DFT results

Calculations on Ti₄FePd₃ (No. 123) with PBEsol (remark: without LO-TO splitting) yield a highest phonon wavenumber at q = 0 (without LO–TO splitting) of 308 cm^-1.

With HISS, we obtain for a neutral As-on-In antisite defect (site 1 of 2) in InGa₂N₂As (No. 156) (48-atom simulation cell) (remark: doubtful) a net spin magnetisation per cell of 0.500 μ_B and a largest atomic spin magnetic moment of 0.046 μ_B.

Calculations on the Mg₃La₃AuIn₂ (101̄0) surface (No. 189) (slab thickness = 13.3 Å) with PBEsol yield a specific surface energy of 1.09 J/m².

Calculations on Mo₃VSe₇Te (No. 156) with r2SCAN+D3(BJ) yield a ΔEf of -0.71 eV per atom.

Calculations on a sheet of Ti2PSe2 (R-3m) (2 layers) with LDA (VWN) yield an electronic DOS in a window of about ±0.2 eV centered on the Fermi energy of 0.415 states/eV per atom.

With PBEsol, we obtain for Lu at the W position in WAl₅ (No. 182) (1 in every 8 substituted) (remark: doubtful) a substitution energy E_sub of 0.77 eV.

With PBEsol, we obtain for the Sc₂Zr₂O₇ (110) surface (No. 12) (slab thickness = 5.3 Å) a VBM depth below vacuum of 6.70 eV.

With r2SCAN, we obtain for Cr at the Mo position in NbMoAlC (No. 186) (1 in every 8 substituted) a substitution energy E_sub of 0.55 eV.

With HSE06, we obtain for Al₈PAs₃Sb₄ (No. 160) a calculated largest Eg near the Fermi energy of 1.059 eV and a calculated energy gap between occupied and unoccupied states of 1.059 eV.

With HSEsol, we obtain for the WCrFeAl (110) surface (No. 216) (slab thickness = 4.1 Å) a net magnetic moment μ of 1.10 μB/atom.

Calculations on a neutral Au-on-Ag antisite defect in CsAgAu₂Se₂ (No. 12) (36-atom host supercell, chemical potentials taken from the elemental phases) with PBEsol yield a formation energy E_f of 0.09 eV.

Calculations on the CuAl₂Se₄ (101) surface (No. 121) (slab thickness = 19.1 Å) with r2SCAN yield a specific surface energy of 0.63 J/m².

With PET-OMat-S (machine-learned potential), we obtain for Ni₃PdPt₄Sn₄ (No. 8) (remark: doubtful: a label or description may not fit the structure that was computed) a formation energy referenced to the P21/m phases of PdPtSn and NiPtSn of 23.30 meV/atom.

With r2SCAN, we obtain for Ba at the La position in La₂Cu₂O₅ (No. 84) (1 in every 8 substituted) an electronic DOS in a window of about ±0.4 eV centered on the Fermi energy of 0.362 states/eV per atom.

With HSE12s, we obtain for C substituting for S in Y8BTe4S3 (R-3m) (1 in 6) an electronic DOS in a window of about ±0.4 eV centered on the Fermi energy of 0.286 states/eV per atom.

Calculations on P at the S position (next to 3 W) in WMoS₂Te₂ (No. 11) (1 in every 8 substituted) with rVV10 yield an electronic DOS in a window of about ±0.4 eV centered on the Fermi energy of 0.398 states/eV per atom.

Calculations on the ScHfNi (001) surface (No. 62) (slab thickness = 3.8 Å) with PBEsol yield a specific surface energy of 1.71 J/m².

Calculations on the Sc₃AuAl₂ (110) surface (No. 123) (slab thickness = 7.2 Å) with r2SCAN yield a specific surface energy of 1.36 J/m².

With r2SCAN+SOC, we obtain for the In₂Ga₂AlAs₅ (100) surface (No. 119) (slab thickness = 4.1 Å) (remark: doubtful: it includes the strain energy of another functional's geometry) a specific surface energy of 0.54 J/m².

Calculations on the MgCd₂ZnS₄ (112̄0) surface (No. 160) (slab thickness = 6.0 Å) with HSE06 yield a calculated Eg of 3.20 eV.

Calculations on the Mg₃Zr₄ (0001) surface (No. 176) (slab thickness = 5.0 Å) with rev-vdW-DF2 (remark: doubtful: it includes the strain energy of another functional's geometry) yield a specific surface energy of 1.26 J/m².

Calculations on Al at the Co position in rutile-like CoC₄N₆ (1 in every 4 substituted) with HSE12s (remark: doubtful: the run may have ended in a false, metastable or unconverged electronic or spin state) yield a calculated largest Eg near the Fermi energy of 3.864 eV and a calculated energy gap between occupied and unoccupied states of 0.000 eV.

With HSE06, we obtain for Mn substituting for Ru (next to 4 Al, 6 Ru and 4 Ta) in TaRu5Al4 (P4/mmm) (1 in 20) an electronic DOS in a window of about ±0.4 eV centered on the Fermi energy of 0.428 states/eV per atom.

Calculations on rhombohedral perovskite LaCuO₃ with r2SCAN+SOC yield an electronic DOS in a window of about ±0.4 eV centered on the Fermi energy of 0.249 states/eV per atom.

With MACE-MPA-0 (machine-learned potential), we obtain for Co₂Pd₂PtMn₄ (No. 12) an isotropic shear modulus μ (Hill approximation) of 61.39 GPa, a Young's modulus (Voigt–Reuss–Hill average) of 158.2 GPa, a highest phonon frequency at q = 0 for the cell used in the calculation of 215.3 cm^-1, a formation energy referenced to the C2/m phases of Co₂Pd₃Mn₄ and Co₂Pt₃Mn₄ of -6.157 meV/atom, a polycrystalline Poisson's ratio ν (Hill average) of 0.289 and a polycrystalline longitudinal sound velocity of 4.558 km/s.

With vdW-DF, we obtain for In at the Ca position in CaCl₂ (No. 136) (1 in every 8 substituted) a substitution energy E_sub of 5.16 eV.

Calculations on CaAu2Al (Pnma) with mBEEF (remark: doubtful: it includes the strain energy of another functional's geometry) yield a ΔEf of -0.85 eV per atom.

Calculations on UNI (No. 129) with rVV10 (remark: doubtful) yield a calculated Eg of 0.00 eV.

With r2SCAN+rVV10, we obtain for a sheet of Sb4SeTe5 (P2/m) (1 layer) (remark: doubtful: it includes the strain energy of another functional's geometry) a ΔEf of -0.10 eV per atom.

Calculations on As substituting for S in Zn5SSe3Te (R3m) (1 in 4) with DSH (remark: doubtful: the k-mesh, or the interpolation on it, may be too coarse) yield a calculated largest Eg near the Fermi energy of 1.614 eV.

Calculations on a neutral vacancy on the F sublattice (2-fold site) in TlAlF₄ (No. 15) (24-atom simulation cell) with r2SCAN yield a calculated largest Eg near the Fermi energy of 3.356 eV and a calculated energy gap between occupied and unoccupied states of 0.418 eV.

With PBEsol, we obtain for P at the N position in LaIr₂B₂N (No. 139) (1 in every 5 substituted) an electronic DOS in a window of about ±0.4 eV centered on the Fermi energy of 0.176 states/eV per atom.